DFT results

1. cubic MgScCu₂ intermetallic (Fm3̄m, #225): PET-OMAD-S (machine-learned potential) bulk elastic modulus 83 GPa
2. monoclinic ZrTaNbSi₆ (zirconium tantalum niobium silicide) (P2, #3): PBEsol (remark: without LO-TO splitting) highest Γ-point phonon frequency 398 1/cm
3. monoclinic CuSn₂GaO₄ (copper tin gallium oxide) (C2/m, #12), +3% [001] uniaxial strain: HSE06 unit-cell edge length a 11.83 angstrom, cell length b 3.226 angstrom, unit-cell parameter c 6.333 angstrom, density 6.123 g/cm³, avg. NN distance r_NN 1.966 angstrom, minimum first-shell distance around Ga 1.908 angstrom
4. hexagonal Mg₃BN₃ (P6₃/m, #176), pressure: 3 GPa: r2SCAN (remark: without LO-TO splitting) highest Γ-point phonon frequency 1020 1/cm
5. Y4AgIn (P4/mmm): rSCAN (remark: doubtful: it includes the strain energy of another functional's geometry) formation energy -0.31 eV atom⁻¹
6. tetragonal ordered BeS₀.₅Te₀.₅ (I4̄2d, #122), (001)-plane biaxial strain: +1.2%: r2SCAN strain energy 2.186 meV atom⁻¹, avg. in-plane stress (+ = tension) 1.575 GPa
7. AuAg3 (Pmm2): SCAN+rVV10 (remark: doubtful: it includes the strain energy of another functional's geometry) formation energy -0.05 eV atom⁻¹
8. rhombohedral PtN₂O₂ (R3̄m, #166), pressure: 3 GPa: LDA average volume per atom 11.5 Å³/atom
9. orthorhombic W₂RuNi intermetallic (Pmm2, #25), uniaxial strain ∥ [001]: +2%, transverse dimensions constant: HSE06 (remark: doubtful: the average over energy may be far from the value at the Fermi level itself, and can even change the other way) DOS within ~0.2 eV of E_F 0.658 states/eV per atom
10. rhombohedral Zn₆S₃Se₂Te (R3m, #160): PBEsol (remark: without LO-TO splitting) highest Γ-point phonon frequency 333 1/cm
11. rhombohedral PtTe (platinum telluride) (R3̄m, #166), +2.4% [11̄00] uniaxial strain: rVV10 minimum optical phonon frequency ω_min at the Γ point (imaginary modes negative) 78.47 1/cm
12. monoclinic ordered MgSbS₂Br₀.₅Cl₀.₅ (Cm, #8): HSE06 calculated min. direct gap 2.689 eV